Calculated properties

AlB2P2As in I-4m2 by HSEsol => calculated energy band gap 1.24 eV
SnCdS2 in C2/m, -2.4% biaxial strain in the (001) plane by HSE06 => calculated energy band gap 0.38 eV
InGa3As4 in Amm2 by B1WC => calculated energy band gap 0.89 eV; vs experiment: In0.25Ga0.75As (alloy, F-43m): band gap 1.18 eV (film, strained on GaAs, optical measurement)
KRbAs2F8 in C2 by DD-RSH-CAM => calculated energy band gap 9.35 eV
TiHf3Ba4O12 in Amm2 by HSE06 => calculated energy band gap 4.51 eV
Hf3Al2B4 in R32, +0.8% uniaxial strain along [1-100] by HSE06 => calculated energy band gap 0.00 eV
Al2CuIrRu2 in F222 by vdW-DF-cx => calculated energy band gap 0.00 eV
IrCs2ClBr5 in I4mm by HSE06 (remark: doubtful) => calculated energy band gap 1.01 eV
TiNiCuAl in P-6m2 by HISS => calculated energy band gap 0.00 eV
Cs2SeI4 in I4/mmm, -2.4% biaxial strain in the (001) plane by HSE06 => calculated energy band gap 2.52 eV
RbGeH3 (rubidium germyl) in R3m by LDA => calculated energy band gap 1.30 eV
TaHfCSb in P63mc by HSE06 => calculated energy band gap 0.00 eV
Ti4C3O in Cmmm by r2SCAN => calculated energy band gap 0.00 eV
InCaO2Cl in C2/m by revM11 => calculated energy band gap 9.77 eV
FeB-type manganese monoboride in Pnma, +2% biaxial strain in the (100) plane, other dimensions held by PBEsol+DMFT => calculated energy band gap 0.00 eV; vs experiment: unstrained MnB (Pnma): band gap 0 eV (a metal, no gap)
SnCuRuMg in F-43m by HSE03 => calculated energy band gap 0.00 eV
Pb2ClF5 in I4mm by r2SCAN => calculated energy band gap 2.41 eV
ScLaS3 in Cmcm by PBEsol => calculated energy band gap 0.26 eV
ZrV4Mo3 in P4/mmm by HSE06 => calculated energy band gap 0.00 eV
ordered AlAs0.25P0.75 in Pmm2 by LDA => calculated energy band gap 1.20 eV
Li2H4O2BrI in Pmm2 by DD-RSH-CAM => calculated energy band gap 6.49 eV
CdO (cadmium monoxide) in F-43m, at 9 GPa by SCAN => calculated energy band gap 0.00 eV; vs experiment: CdO (rocksalt, Fm-3m) at ambient pressure: band gap 0.84 eV (300 K, indirect)
NiIn2 in P4/mmm by r2SCAN+rVV10 => calculated energy band gap 0.00 eV
Ni6Ge2Si in P-62m, -1% biaxial strain in the (0001) plane by HSE06 => calculated energy band gap 0.00 eV